formula; system; functional; zero-point correction to the adsorption energy before reaction [eV]; zero-point correction to ΔEr, infinitely separated reactants to product [eV]
Ge(110) with a full layer of H, one on each top Ge atom; "etch step (*Ge)(*GeH)GeBr2 + Br2(g) → (*GeH)GeBr3 + *GeBr (Br2 breaking the Ge-Ge back bond; once the site has reacted with 1 HBr), cell area 1.36 nm²"; r2SCAN+rVV10; 0.01; 0.04